DFT results

[DFT (r2SCAN)] tetragonal PdAu₄Ag₃ (space group I4/mmm), biaxially strained by -1.2% in the (001) plane: density of states within about 0.2 eV of the Fermi level = 0.296 states/eV per atom, energy relative to the unstrained cell = 1.317 meV/atom, mean in-plane stress, positive in tension = -0.919 GPa